Calculated properties

MnRu (P63/mmc); PBE; density 9.99 g/cm³; energy above competing phases 49 meV/atom; cohesive energy 5.29 eV/atom; states at Fermi level 0.97 per eV per atom
tungsten diselenide (WSe2) (P3m1); PBE; density 7.61 g/cm³; energy above competing phases 145 meV/atom; cohesive energy 4.96 eV/atom; states at Fermi level 0.04 per eV per atom; vs measured: WSe2 (P63/mmc): cohesive energy 5.13 eV per atom (heats of formation); WSe2 (hexagonal, P63/mmc): density 9 g/cm³
EuCoGa5 (P4/mmm); r2SCAN; density 7.61 g/cm³; energy above competing phases 51 meV/atom; cohesive energy 3.38 eV/atom; states at Fermi level 0.37 per eV per atom
Ta3Ir (Pm-3n); PBE; density 17.70 g/cm³; energy above competing phases -167 meV/atom; cohesive energy 8.42 eV/atom; states at Fermi level 0.36 per eV per atom
monochlorosilane (SiH3Cl) (Cmc21); r²SCAN+D4; density 1.30 g/cm³; energy above competing phases 8 meV/atom
Li2YSi (Cmcm); PBE; density 2.96 g/cm³; cohesive energy 3.34 eV/atom; states at Fermi level 0.62 per eV per atom
ZnVO3 (Cmcm); PBEsol; density 3.95 g/cm³
wurtzite chromium nitride (P63mc); r2SCAN; density 5.05 g/cm³; energy above competing phases 315 meV/atom; cohesive energy 4.69 eV/atom; states at Fermi level 0.39 per eV per atom; vs measured: CrN (fcc, Fm-3m): density 6.12 g/cm³; CrN (rock-salt, Fm-3m): cohesive energy 5.15 eV per atom
LiFeP (Pnma); r2SCAN; density 3.93 g/cm³; energy above competing phases 49 meV/atom; cohesive energy 3.76 eV/atom; states at Fermi level 0.42 per eV per atom
Lu(OH)Br2 (P21/m); r²SCAN+D4; density 5.99 g/cm³
BaCd2V2O8 (P-3); r2SCAN; density 4.06 g/cm³; energy above competing phases 56 meV/atom; cohesive energy 5.15 eV/atom
iron(III) iodate (Fe(IO3)3) (R-3); r²SCAN+rVV10; density 5.32 g/cm³; cohesive energy 3.29 eV/atom; vs measured: Fe(IO3)3 (phase not stated): density 4.8 g/cm³ (293 K)